Calculated properties

Compound, Symmetry, Case, Method, Surface energy [J/m²]
(1 0 0)-oriented cubic RuMgScSb surface, "F-43m, cubic", -, DFT-r2SCAN, 0.68
Zr6PbTe, Pm-3, (100) surface, r²SCAN+rVV10, 1.61